Simulation summary

Formula	Space group	Theory	Result
LaRuP2	P21/m	r²SCAN	PDOS(E_F) of lanthanum 5d orbitals per eV per atom of La 0.66; PDOS(E_F) of lanthanum 4f orbitals per eV per atom of La 0.082; PDOS(E_F) of ruthenium 4d orbitals per eV per atom of Ru 0.45; PDOS(E_F) of phosphorus 3p orbitals per eV per atom of P 0.15
Sn4Se3S	Pmn21, #31	r2SCAN+rVV10	m_e* along a 0.13 m_e; m_e* along c 0.18 m_e; electron effective mass along the b axis 0.53 m_e
Ba2Co2F11	P32	r2SCAN+U	calculated bandgap 2.2 eV
C4H6N8O8	P21, #4	r2SCAN+rVV10	convex hull distance ΔE_hull 721 meV per atom; cohesive energy (E_coh) 4.17 eV/atom; volumetric mass density 2.01 g/cm³
BaNiF6	R-3m	r2SCAN+U shifted to the HSE06 gap	ordinary-ray index of refraction at a wavelength of 589 nm 1.76; real part of the refractive index for E ∥ c at 589 nm 1.79
CuBaP	P63/mmc, #194	r²SCAN	Cu quadrupolar coupling constant C_Q (absolute value) 66.5 MHz; highest-frequency Cu NQR line 33.2 MHz; P-site V_zz -2.96 ×10²¹ V/m²; asymmetry parameter η of the P EFG tensor 0.00
YAgZnF6	P-31c	r²SCAN	distance between the nearest zinc and fluorine atoms 2.04 angstrom; distance between the nearest yttrium and fluorine atoms 2.19 angstrom; distance between the nearest silver and fluorine atoms 2.47 angstrom
In6HgTe4	P-1, #2	r2SCAN+rVV10	5d-projected electron count per Hg site in the occupied bands 9.9; centroid of the occupied Hg 5d PDOS (E_F = 0) -7.44 eV; 5s-projected electron count per In site in the occupied bands 1.5; centroid of the occupied In 5s PDOS (E_F = 0) -4.52 eV; 5p-projected electron count per In site in the occupied bands 1.6; 5s-projected electron count per Te site in the occupied bands 1.7
Sr2MgIr4Ga3	P-4m2	r²SCAN	calculated bandgap 0.0 eV
InNi9Mn2	P4/mmm, #123	r²SCAN	Mn-site V_zz -0.13 ×10²¹ V/m²; asymmetry parameter η of the Mn EFG tensor 0.00; Mn quadrupolar coupling constant C_Q (absolute value) 1.06 MHz; highest-frequency Mn NQR line 0.319 MHz; In-site V_zz 0.94 ×10²¹ V/m²; asymmetry parameter η of the In EFG tensor 0.00
IrMgSrGe2	I-4m2, #119	r²SCAN	average interband ε₂ between 800 and 2500 nm 25
In11Mg18	Cm, #8	r²SCAN	electron count per formula unit in the interstitial region 0.77
V3Zn2O8	P63mc, #186	r2SCAN+U	mean Bader charge on zinc atoms 1.40 e; mean Bader charge on vanadium atoms 2.19 e; mean Bader charge on oxygen atoms -1.17 e
Tb7PtI12	R-3	r2SCAN+rVV10	Pugh's ratio B/G 1.56; longitudinal wave velocity 2.66 km/s; transverse sound velocity 1.56 km/s; average speed of sound 1.73 km/s; characteristic Debye temperature Θ 155 K; κ_L,min 0.29 W/(m·K)
Au7Pd5Ca	Imm2, #44	r²SCAN	ε_1 at 633 nm -5.0; imaginary dielectric function ε_2(633 nm) 15
Pt3PdSe8	R-3m, #166	r2SCAN+rVV10	interband imaginary permittivity ε″ at 3 eV 17; interband imaginary permittivity ε″ at 5 eV 3.7